We ran r²SCAN+rVV10 and r²SCAN on Bi3InS6 (space group Cmc21) and found that its largest harvesting figure is 16.8 GPa. When CH3LaO7S (space group P4_3, no. 78) is calculated with r²SCAN+rVV10 and r²SCAN, the largest harvesting figure is 0.93 GPa. When Pr4O4Se3 (space group Amm2, no. 38) is calculated with r²SCAN, the largest harvesting figure is 16.1 GPa. We ran r²SCAN on CsLi(NH2)2 (space group P6222) and found that its largest harvesting figure is 1.2 GPa.